Calculated properties

HSE06 gives an Os_Mg center in rocksalt magnesium monoxide (charge +3, spin 3/2, about Oh symmetry, nucleus: Mg with 6 O at 2.03 to 2.18 Å, 3.06 Å from the atom with the most spin, mean of 12 alike) (remark: the isotropic part lacks core polarization) a principal ²⁵Mg hyperfine value (smallest in size) of -0.49 MHz, a principal ²⁵Mg hyperfine value (middle in size) of -0.50 MHz and a principal ²⁵Mg hyperfine value (largest in size) of -1.05 MHz.

HSE06 predicts that Hᵢ-Mg_Hf in HfZrO₄ (hafnium zirconate) (Pc) (polar orthorhombic phase, Hf and Zr in alternate (001) planes, charge 0, spin 1/2, about C1 symmetry, nucleus: Mg with 7 O at 2.06 to 2.36 Å and 1 H at 2.14 Å, part of the defect, 2.1 Å from the atom with the most spin) (remark: this charge is never the stable one; the isotropic part lacks core polarization) has a principal ²⁵Mg hyperfine value (smallest in size) of 2.36 MHz, a principal ²⁵Mg hyperfine value (middle in size) of 3.09 MHz and a principal ²⁵Mg hyperfine value (largest in size) of 3.09 MHz.